{"compound": "Sc2RhGa", "space_group": "P4/mmm, No. 123", "method": "r²SCAN", "mean Sc Bader volume [Å³]": 11.0, "mean Rh Bader volume [Å³]": 25.7, "mean Ga Bader volume [Å³]": 22.7}
{"compound": "C21H16Cl2O", "space_group": "P-1", "method": "r2SCAN+rVV10", "mean C Bader volume [Å³]": 10.2, "mean H Bader volume [Å³]": 6.7, "mean O Bader volume [Å³]": 17.5, "mean Cl Bader volume [Å³]": 30.7}